Calculated properties

According to r²SCAN, CaNiZn11 (space group C2/m) has a nearest neighbours (Ni–Zn) of 2.50 Å, a nearest neighbours (Zn–Zn) of 2.51 Å and a nearest neighbours (Ca–Zn) of 3.10 Å. According to r²SCAN, AlB2Fe2 (space group P4/mbm) has a nearest neighbours (B–B) of 1.76 Å, a nearest neighbours (Fe–B) of 2.16 Å and a nearest neighbours (Al–B) of 2.24 Å. At the r²SCAN level, HfInNTi2 (space group P4/mmm) shows a nearest neighbours (Ti–N) of 2.09 Å, a nearest neighbours (Hf–N) of 2.26 Å and a nearest neighbours (Hf–In) of 2.95 Å. At the r2SCAN+rVV10 level, K2Pu2Se6Zr (space group C2/m) shows a nearest neighbours (Zr–Se) of 2.72 Å, a nearest neighbours (Pu–Se) of 2.91 Å and a nearest neighbours (K–Se) of 3.26 Å. According to r²SCAN, BGaMn (space group Cmmm) has a nearest neighbours (B–B) of 1.73 Å, a nearest neighbours (Mn–B) of 2.18 Å and a nearest neighbours (Ga–B) of 2.39 Å. At the r2SCAN+U level, F7Fe5O3 (space group C2) shows a nearest neighbours (Fe–O) of 1.84 Å and a nearest neighbours (Fe–F) of 1.97 Å. According to r²SCAN, NdPS4 (space group I41/acd) has a nearest neighbours (P–S) of 2.04 Å and a nearest neighbours (Nd–S) of 2.91 Å. At the r²SCAN level, Ru4Sn6Sr (space group I-42m) shows a nearest neighbours (Ru–Sn) of 2.58 Å and a nearest neighbours (Sr–Sn) of 3.40 Å. According to r2SCAN+rVV10, Br5Cs2Tl (space group Pnma) has a nearest neighbours (Tl–Br) of 2.57 Å and a nearest neighbours (Cs–Br) of 3.56 Å. At the r²SCAN level, Ba2Ga5SnSr3 (space group P-6m2) shows a nearest neighbours (Ga–Ga) of 2.65 Å, a nearest neighbours (Sr–Ga) of 3.38 Å, a nearest neighbours (Sr–Sn) of 3.38 Å and a nearest neighbours (Ba–Ga) of 3.57 Å. At the r2SCAN+rVV10 level, Sn3Sb8 (space group R-3m) shows a nearest neighbours (Sb–Sb) of 2.94 Å and a nearest neighbours (Sn–Sb) of 2.97 Å. According to r2SCAN+rVV10, Br4GdI2Na3 (space group C2) has a nearest neighbours (Gd–Br) of 2.82 Å, a nearest neighbours (Na–Br) of 2.94 Å and a nearest neighbours (Gd–I) of 3.06 Å.